Calculated properties

According to optPBE-vdW, ordered Ta$_{0.125}$Nb$_{1.875}$C (No. 8) has a mean density of states in a window of roughly ±0.4 eV centred on E$_{F}$ of 0.477 states/eV per atom. According to r2SCAN+D3(BJ), Pd$_{3}$NiSe$_{8}$ (No. 12) has a mean density of states in a window of roughly ±0.4 eV centred on E$_{F}$ of 0.385 states/eV per atom. According to GGA-PBEsol, a substitutional Mo impurity at the Ni site in L12 Ni$_{3}$Fe (No. 221) (site fraction 1/24) (remark: doubtful) has a mean density of states in a window of roughly ±0.4 eV centred on E$_{F}$ of 0.927 states/eV per atom, a degree of spin polarisation around E$_{F}$ of -52.21 %, a cell spin magnetic moment of 34.91 Bohr magnetons and a maximum spin magnetic moment on a single atom of 2.853 Bohr magnetons. At the r²SCAN level, a neutral Mo vacancy (site 4 of 5) in WMo8Pt3 (P2/m) (24-atom cell) shows a mean density of states in a window of roughly ±0.4 eV centred on E$_{F}$ of 0.850 states/eV per atom. According to HSE06, Au$_{8}$AgIn$_{2}$ (No. 71) has a mean density of states in a window of roughly ±0.4 eV centred on E$_{F}$ of 0.276 states/eV per atom. According to LDA, the neutral N interstitial in Li$_{2}$IrSi$_{3}$ (No. 194) (cell size N$_{atoms}$ = 36) has a mean density of states in a window of roughly ±0.4 eV centred on E$_{F}$ of 0.272 states/eV per atom. According to HSE06, a neutral Hf-on-Zr antisite (site 1 of 2) in Hf3Zr2C3N2 (P1) (30-atom cell) has a mean density of states in a window of roughly ±0.4 eV centred on E$_{F}$ of 0.182 states/eV per atom. At the mBEEF level, a substitutional As impurity at the Sn site in Ag$_{2}$Sn (No. 12) (site fraction 1/12) shows a mean density of states in a window of roughly ±0.4 eV centred on E$_{F}$ of 0.311 states/eV per atom. At the GGA-PBEsol level, a neutral native La interstitial in Ca$_{6}$LaTe$_{8}$ (No. 139) (cell size N$_{atoms}$ = 30) shows a mean density of states in a window of roughly ±0.4 eV centred on E$_{F}$ of 0.164 states/eV per atom. At the GGA-PBEsol level, Cr$_{2}$Hf$_{2}$C$_{3}$ (No. 160) (remark: doubtful) shows a mean density of states in a window of roughly ±0.4 eV centred on E$_{F}$ of 0.477 states/eV per atom, a degree of spin polarisation around E$_{F}$ of 23.11 % and a maximum spin magnetic moment on a single atom of 0.654 Bohr magnetons. At the r²SCAN level, a substitutional In impurity at the Sn site (site 1 of 4) in SrY$_{2}$Sn$_{9}$ (No. 123) (site fraction 1/18) shows a mean density of states in a window of roughly ±0.4 eV centred on E$_{F}$ of 0.430 states/eV per atom. At the r²SCAN level, a substitutional Pd impurity at the Ir site in Y$_{4}$IrIn (No. 216) (site fraction 1/4) shows a mean density of states in a window of roughly ±0.4 eV centred on E$_{F}$ of 0.788 states/eV per atom. At the GGA-PBEsol level, Mn substituting for Ta in TaPtZn2 (P4mm) (1 in 8) shows a mean density of states in a window of roughly ±0.4 eV centred on E$_{F}$ of 0.374 states/eV per atom, a degree of spin polarisation around E$_{F}$ of 0.10 %, a cell spin magnetic moment of 1.697 Bohr magnetons and a maximum spin magnetic moment on a single atom of 2.309 Bohr magnetons. According to HSE03, a substitutional In impurity at the Zn site (site 3 of 3) in La$_{2}$CuZn$_{4}$Ga$_{3}$ (No. 21) (site fraction 1/12) has a mean density of states in a window of roughly ±0.4 eV centred on E$_{F}$ of 0.364 states/eV per atom. According to LDA, a substitutional Ge impurity at the Si site (site 2 of 3) in carborundum (No. 5) (site fraction 1/15) (remark: doubtful: the cells may differ in a second way, such as a distortion that only some of them made, so their differences needn't come from the stated change) has a mean density of states in a window of roughly ±0.4 eV centred on E$_{F}$ of 0.157 states/eV per atom. At the HSE06 level, Ca2Ag3AlSn4 (P-4m2) shows a mean density of states in a window of roughly ±0.4 eV centred on E$_{F}$ of 0.179 states/eV per atom.